{"formula": "HfTiSe3", "sg": "Pbcn", "xc": "r2SCAN+rVV10", "crystallographic density Dx [g/cm^3]": 6.99, "formation energy with respect to competing phases [meV atom⁻¹]": 15, "energy of cohesion [eV atom⁻¹]": 5.38, "density of states at the Fermi level [per eV per atom]": 0.38}
{"formula": "Li12MnO7", "sg": "Pnma", "xc": "r2SCAN+U", "atomic volume [Å3/atom]": 8.7}
{"formula": "WFeSi", "sg": "Cmcm", "xc": "r2SCAN meta-GGA", "net magnetization [μ_B/atom]": 0.00}
{"formula": "tetradymite-type Sb2Te2Se", "sg": "R-3m", "case": "(0001) surface plane", "xc": "r2SCAN+D4", "ionization potential [eV]": 4.98}
{"formula": "Ba3PbTe4", "sg": "Pm-3m", "xc": "r2SCAN+rVV10", "crystallographic density Dx [g/cm^3]": 5.69, "formation energy with respect to competing phases [meV atom⁻¹]": 36, "energy of cohesion [eV atom⁻¹]": 4.13}
{"formula": "GeIr2O6", "sg": "P21/c", "xc": "r2SCAN meta-GGA", "formation energy [eV atom⁻¹]": -1.22}
{"formula": "Cd3IrO6", "sg": "Ia-3", "xc": "HSE06 hybrid DFT", "calculated smallest direct gap [eV]": 1.74, "crystallographic density Dx [g/cm^3]": 7.85, "formation energy with respect to competing phases [meV atom⁻¹]": 65}
{"formula": "CoBTe3", "sg": "C2/m", "xc": "r2SCAN+rVV10", "net magnetization [μ_B/atom]": 0.00}
{"formula": "Y2MnNi", "sg": "I41md", "xc": "r2SCAN meta-GGA", "net magnetization [μ_B/atom]": 0.00}
{"formula": "Al6O8(O2)", "sg": "P-1", "xc": "r2SCAN meta-GGA", "net magnetization [μ_B/atom]": 0.00}
{"formula": "AgZn2InSe4", "sg": "I-4", "xc": "r2SCAN+rVV10", "atomic volume [Å3/atom]": 24.8}
{"formula": "Zr5GaBi", "sg": "I4/mmm", "xc": "r2SCAN meta-GGA", "crystallographic density Dx [g/cm^3]": 7.93, "formation energy with respect to competing phases [meV atom⁻¹]": 81, "energy of cohesion [eV atom⁻¹]": 5.17, "density of states at the Fermi level [per eV per atom]": 0.75}
{"formula": "CaZr3P4", "sg": "R-3m", "xc": "r2SCAN meta-GGA", "atomic volume [Å3/atom]": 19.8}
{"formula": "Ga3SbSe3", "sg": "R3m", "xc": "r2SCAN+rVV10", "calculated smallest direct gap [eV]": 0.69}
{"formula": "Co3Si", "sg": "Cmcm", "case": "double counting: fixed, bands: r2scan, kelvin: 600", "xc": "r2SCAN+DMFT at 600 K with a fixed double counting, paramagnetic", "DMFT-calculated electronic gap of the paramagnet [eV]": 0.0, "lab value": "Co3Si (phase not stated): band gap = 0 eV (metallic, no gap)"}
{"formula": "Fe3IrO6", "sg": "Ia-3", "xc": "r2SCAN+U", "formation energy [eV atom⁻¹]": -1.44}
{"formula": "NaCaAs", "sg": "P4/nmm", "xc": "the relaxation of a second structure type (r2SCAN)", "DFT bandgap difference (half-Heusler minus original structure) [eV]": 0.64, "volume difference of the half-Heusler phase relative to the original structure [%]": 12.5}
{"formula": "SnSF2", "sg": "I-4", "xc": "r2SCAN+rVV10", "atomic volume [Å3/atom]": 17.7}
{"formula": "YMn4Fe8", "sg": "Fmm2", "xc": "r2SCAN meta-GGA", "atomic volume [Å3/atom]": 13.8}
{"formula": "Zn3NiTe5", "sg": "Cm", "xc": "r2SCAN+rVV10", "formation energy [eV atom⁻¹]": -0.38}
{"formula": "TaFeAs2", "sg": "Pnma", "xc": "r2SCAN+rVV10", "atomic volume [Å3/atom]": 16.2}
{"formula": "CaAl2Se4", "sg": "R-3m", "xc": "HSE06 hybrid DFT", "calculated smallest direct gap [eV]": 1.64, "calculated band gap with SOC [eV]": 1.50}
{"formula": "GaReI6", "sg": "P21/m", "xc": "r2SCAN+rVV10", "formation energy [eV atom⁻¹]": -0.27}
{"formula": "Ru3B4", "sg": "P63/mmc", "xc": "r2SCAN meta-GGA", "bulk elastic modulus [GPa]": 304}